{"formula": "C-doped Si3Ge (P-4m2, 1.5×10²¹ cm⁻³, 4.17% of Si sites substituted)", "case": "ordered alloy, periodic array of neutral dopants, site beside 4 Si, at the undoped r2SCAN lattice, site symmetry -42m, no spin-orbit coupling", "xc": "DFT-r2SCAN", "remark": "not checked against measurements; another form is close in energy, and other methods may prefer it", "doping-induced valence band edge shift (aligned at the host cores) [eV]": -0.004, "retained spectral weight at the valence band maximum (VBM) [%]": 93, "VBM weight on C [%]": 2.7, "energy shift of the bottom of the conduction band on doping, with the cores of the host atoms lined up [eV]": -0.047, "spectral weight retained by the conduction band edge [%]": 98, "CBM weight on C [%]": 0.0}
{"formula": "WC", "sg": "No. 187", "case": "vacancy-mediated migration of manganese, on W's site, paired with a vacancy of W", "xc": "DFT-r2SCAN", "remark": "not checked against measurements", "binding energy of the solute–vacancy pair (positive values mean binding) [eV]": 0.15}
{"formula": "amorphous In-Ga-Zn oxide (In:Ga:Zn = 10:1:1)", "case": "H atom (of a hydroxyl; nearest O at 0.971 and 2.29 Å; its O has In at 2.23 Å (which has 6 O), In at 2.35 Å (6 O), In at 2.41 Å (6 O)) at interstitial H (charge +1; as a hydroxyl; nearest metals In at 2.5 Å, In at 2.6 Å, In at 2.6 Å, In at 2.9 Å and In at 3.1 Å)", "xc": "LAK on r2SCAN geometries", "remark": "such values missed their lab check, which had only other elements; a learned potential made the glass", "²H C_Q [MHz]": 0.281, "asymmetry parameter of the nuclear quadrupole interaction": 0.04}
{"formula": "NbSi2", "sg": "P6222", "case": "0.2 at.% excess Nb", "xc": "RPBE + transition-state theory with r2SCAN vibrations", "remark": "the same calculation in r2SCAN missed its lab check on diffusion in compounds; a lower path may exist", "diffusion activation energy Q in the c direction at 300 °C for net transport of entire formula units (not tracer diffusion) [eV]": 1.96, "log10 Dc of whole formula units (Dc in cm²/s, net transport along c, not tracer) at 100 °C": -29.3, "log10 Dc of whole formula units (Dc in cm²/s, net transport along c, not tracer) at 300 °C": -20.0, "log10 Dc of whole formula units (Dc in cm²/s, net transport along c, not tracer) at 400 °C": -17.5}
{"formula": "W5Si3", "sg": "I4/mcm", "case": "Cl on Si's site, the 8h Si site", "xc": "PBEsol + defect scattering theory", "remark": "not checked against measurements; spin-orbit coupling would change it", "orientationally averaged specific residual resistivity (dilute limit) [μΩ cm per at.%]": 39.3}
{"formula": "third transition state in the aqueous cleavage of the Si-Si bond of Si(SiH3)2(OH)-SiH3 (a cluster model of silicon) by water", "case": "4 further explicit waters, in pure water, associative path; at this point: Si-Si breaks and H transfer", "xc": "ωB97M-V/SMD//B3LYP-D4", "Wiberg bond index (WBI) for the Si-Si bond to the departing group": 0.50, "intrinsic atomic orbital (IAO) charge on the Si center [e]": 0.88, "IAO charge on the leaving Si [e]": -0.05}
{"formula": "surface reaction CHOH_ads → COH_ads + H_ads on NiAl(110), Al/Ni termination", "xc": "RPBE//rev-vdW-DF2", "ETS − EIS, with the adsorbed reactant as initial state [eV]": 0.64}
{"formula": "Si-terminated C49-TiSi2(021) slab (cell edges a < c < b) with adsorbed SiBrI2", "xc": "optB88-vdW//rev-vdW-DF2", "remark": "the same calculation in rev-vdW-DF2 missed its lab check; the surface itself rearranges; an adsorbate has partly split; some starts fell apart, so it may be short-lived", "energy of formation from HBr(g), SiH4(g), HI(g) and H2(g) [eV]": -3.50}
{"formula": "N2H4/Si(100)-(2×1)-H (one H bonded to each dimer atom)", "case": "coverage 0.85 per nm², intact", "xc": "ωB97M-V//r2SCAN+rVV10", "remark": "not checked against measurements", "E_ads (negative for stable adsorption) [eV]": -0.34}
{"formula": "host Hf-O bond close to the interface of an amorphous HfO2 film on amorphous InGa3Zn2O8", "case": "1.6 Å into the amorphous HfO2 from interface 2, total charge 0, reaction: Hf-O + HF → Hf-F + H-O", "xc": "HISS", "remark": "one path at one site in one model; the start was held apart, and is no minimum; a doubtful saddle; no saddle lies above both ends; more than one step, with one saddle converged; not checked against measurements", "Ea,fwd [eV]": 0.00}
{"formula": "H-terminated Ge(100)-(2×1) (one H per dimer atom)", "case": "etch step (*Ge)2(*GeH)GeH + HF(g) + H2O(g) → (*Ge)2(*GeH)GeF + H2(g) + H2O(g) (HF replacing H, with H2O as the proton's relay), 1.28 nm² cell", "xc": "RPBE//r2SCAN+rVV10", "remark": "r2SCAN+rVV10 missed its lab check on barriers", "activation energy from the adsorbed state [eV]": 1.24, "ETS (relative to separated reactants) [eV]": 1.22, "ΔE‡_rev (adsorbed products → TS) [eV]": 1.56}
{"formula": "amorphous mixed oxide of indium, gallium and zinc in the atomic proportions 2:2:1", "case": "O atom (bonded to 2 In and 1 Ga at 1.87 to 2.16 Å), defect-free, quenched sample 5", "xc": "r2SCAN with semicore states", "remark": "such values missed their lab check; a learned potential made the glass", "¹⁷O NMR quadrupolar coupling parameter C_Q [MHz]": 4.72}